Computed values

Q: What does SevenNet-l3i5+D3(BJ) (machine-learned potential) give for CsCuIrCl6 [P312]?
A: The elastic constant C44 is 6.51 GPa, the Poisson's ratio (Hill average) is 0.386, the longitudinal speed of sound in a polycrystal is 2.753 km/s, the transverse speed of sound in a polycrystal is 1.188 km/s and the elastic Debye temperature is 130.8 K.

Q: What does PBEsol give for Fe3Al4 [I4/mmm] (remark: doubtful: the cell is unstable against strain in DFT)?
A: The elastic constant C44 is 152.1 GPa, the Poisson's ratio (Hill average) is 0.238, the longitudinal speed of sound in a polycrystal is 7.183 km/s, the transverse speed of sound in a polycrystal is 4.213 km/s and the elastic Debye temperature is 600.8 K.

Task: estimate the PET-OMat-S (machine-learned potential) result for TiNbN [P4/nmm] (on the lattice of ZrNbN).
Answer: elastic constant C44 67.52 GPa, Poisson's ratio (Hill average) 0.301, longitudinal speed of sound in a polycrystal 5.820 km/s, transverse speed of sound in a polycrystal 3.103 km/s and elastic Debye temperature 422.2 K

Task: estimate the HSE06 result for MnIrCoSn [F-43m].
Answer: elastic constant C44 105.2 GPa, largest spin moment on one atom 4.098 μB, Poisson's ratio (Hill average) 0.301, longitudinal speed of sound in a polycrystal 4.585 km/s, transverse speed of sound in a polycrystal 2.445 km/s and elastic Debye temperature 329.3 K

Q: What does PET-MAD-S 1.6 (machine-learned potential) give for RbMgNaTe2 [I-4m2]?
A: The elastic constant C44 is 3.62 GPa, the Poisson's ratio (Hill average) is 0.302, the longitudinal speed of sound in a polycrystal is 2.776 km/s, the transverse speed of sound in a polycrystal is 1.477 km/s and the elastic Debye temperature is 150.5 K.

Task: estimate the SevenNet-l3i5 (machine-learned potential) result for CdPt2Al [P4/mmm] (using the MgPt2Al cell parameters).
Answer: elastic constant C44 43.17 GPa, Poisson's ratio (Hill average) 0.423, longitudinal speed of sound in a polycrystal 4.201 km/s, transverse speed of sound in a polycrystal 1.534 km/s and elastic Debye temperature 209.0 K

Q: What does PET-MAD-S 1.6 (machine-learned potential) give for Cs2In2Bi2S [I4/mmm]?
A: The elastic constant C44 is 0.70 GPa and the Poisson's ratio (Hill average) is 0.329.

Q: What does PBEsol give for Sc3In [Pm-3m]?
A: The elastic constant C44 is 44.55 GPa, the Poisson's ratio (Hill average) is 0.271, the longitudinal speed of sound in a polycrystal is 4.952 km/s, the transverse speed of sound in a polycrystal is 2.774 km/s and the elastic Debye temperature is 327.6 K.
Measurements on Sc3In (P63/mmc) find a Debye temperature of 343 K (from elastic constants, sound velocity).